Simulation summary

According to r2SCAN with semicore states, a Zn atom (bonded to 5 O at 1.98 to 2.25 Å) in amorphous InGaZnO<sub>4</sub> cooled from the melt at 3 K/ps (defect-free, melt-quenched sample 7) (remark: such values missed their lab check; a learned potential made the glass) has a ⁶⁷Zn quadrupolar coupling constant C_Q of 14.7 MHz.

According to r²SCAN, a Zn atom (bonded to 4 O; 3.30 Å from the defect) at an O vacancy holding one H (charge +1; as H on metal; the missing O was bonded to 2 Ga and 1 Zn; nearest metals Ga at 1.7 Å, Zn at 2.9 Å, Ga at 3.0 Å, Zn at 3.4 Å and Zn at 3.4 Å) in a-GaZnO (Ga:Zn = 1:2) (remark: such values missed their lab check; a learned potential made the glass) has a ⁶⁷Zn quadrupolar coupling constant C_Q of 36.9 MHz and a η (EFG) of 0.44.

At the r²SCAN level, a Zn atom (bonded to 4 O; 2.78 Å from the defect) at an O vacancy (charge 0; the missing O was bonded to 1 In, 1 Ga and 2 Zn; nearest metals Ga at 1.7 Å, In at 1.8 Å, Zn at 1.9 Å, Zn at 2.8 Å and Zn at 2.9 Å) in amorphous In-Ga-Zn oxide (In:Ga:Zn = 5:1:6) (remark: such values missed their lab check; a learned potential made the glass) shows a ⁶⁷Zn quadrupolar coupling constant C_Q of 25.7 MHz and a η (EFG) of 0.79.

According to LAK on r2SCAN geometries, a Zn atom (bonded to 4 O; 3.45 Å from the defect) at an O vacancy (charge +2; the missing O was bonded to 2 Ga and 1 Zn; nearest metals Zn at 1.6 Å, Ga at 2.4 Å, Ga at 2.7 Å, Zn at 3.5 Å and Ga at 3.5 Å) in amorphous In-Ga-Zn-O (In:Ga:Zn = 2:3:1) (remark: such values missed their lab check; a learned potential made the glass; the sign means little, as η is near 1) has a ⁶⁷Zn quadrupolar coupling constant C_Q of 22.7 MHz.